Within r2SCAN meta-GGA, MgCoP [Pnma, no. 62] is found to have a calculated E_gap of 0.0 eV.
Within r2SCAN meta-GGA, Sr2Ir [C2/m, no. 12] is found to have a calculated E_gap of 0.0 eV.
ordered Na0.5Li0.5AlTe2 [I-4, no. 82] was studied in HSE06 hybrid DFT, where its calculated E_gap equals 3.2 eV.
Within r2SCAN+rVV10, C17H14Cl2O3 [P-1] is found to have a calculated E_gap of 2.1 eV.
LaRhTeO6 [P-31c, no. 163] was studied in HSE06 hybrid DFT, where its calculated E_gap equals 4.1 eV.
Within HSE06 hybrid DFT, NdAuO3 [Pbcm, no. 57] (remark: 4f levels left out) is found to have a calculated E_gap of 3.6 eV.
Within HSE06 hybrid DFT, Ce2RhIr3Si4 [P-4m2, no. 115] is found to have a calculated E_gap of 0.0 eV.
Mg6FeO8 [Fm-3m] was studied in HSE06 hybrid DFT, where its calculated E_gap equals 3.4 eV.
Within r2SCAN+rVV10, Rb3Bi2PuTe6 [C2/m, no. 12] is found to have a calculated E_gap of 1.0 eV.
RbPbCuF6 [Imma] was studied in HSE06 hybrid DFT, where its calculated E_gap equals 1.5 eV.
Within HSE06 hybrid DFT, C16H20Cl2NiO10 [P-1] is found to have a calculated E_gap of 4.3 eV.
Within r2SCAN meta-GGA, Sr2Rh2Cu [Immm, no. 71] is found to have a calculated E_gap of 0.0 eV.
LiAsO2 [P21/c] was studied in HSE06 hybrid DFT, where its calculated E_gap equals 5.0 eV.
Within r2SCAN meta-GGA, PrNiGe3 [Cmmm, no. 65] (remark: 4f levels left out) is found to have a calculated E_gap of 0.0 eV.
Tl2CrNpO8 [Cmmm, no. 65] was studied in HSE06 hybrid DFT, where its calculated E_gap equals 2.2 eV.
Within HSE06 hybrid DFT, PbGa2Sb2O7 [R32, no. 155] is found to have a calculated E_gap of 3.7 eV.